DFT results

1. ordered Cd<sub>0.5</sub>Hg<sub>0.5</sub>Te (space group Fdd2): GGA-PBEsol atomic volume 34.4 Å^3/atom
2. W3S5Te (space group Cm): r²SCAN+D3(BJ) atomic volume 19.4 Å^3/atom
3. FeRhAl<sub>2</sub> (space group P4/mmm): r²SCAN atomic volume 12.3 Å^3/atom
4. LiMnZrS<sub>4</sub> (space group Imma): GGA-PBEsol atomic volume 19.1 Å^3/atom
5. Mg<sub>6</sub>Se<sub>2</sub>STe<sub>3</sub> (space group P31m): GGA-PBEsol atomic volume 28.9 Å^3/atom
6. CaZnW<sub>2</sub>O<sub>8</sub> (space group I-4): PET-OMat-S (machine-learned potential) atomic volume 12.5 Å^3/atom
7. K<sub>2</sub>Al<sub>2</sub>Se<sub>3</sub>S (space group P1): r²SCAN atomic volume 29.3 Å^3/atom
8. Ba<sub>4</sub>N<sub>2</sub>ClI (space group C2/m): r²SCAN atomic volume 29.8 Å^3/atom
9. LaTaSi<sub>3</sub> (space group P6<sub>3</sub>/mmc): PET-OMAD-S (machine-learned potential) atomic volume 18.8 Å^3/atom
10. TaSSe (space group R3m): rev-vdW-DF2 atomic volume 20.7 Å^3/atom
11. Ta<sub>3</sub>Os (space group P4/mmm): r²SCAN atomic volume 16.9 Å^3/atom
12. In<sub>2</sub>Al<sub>3</sub>GaAs<sub>4</sub>Sb<sub>2</sub> (space group P1): HSE atomic volume 26.6 Å^3/atom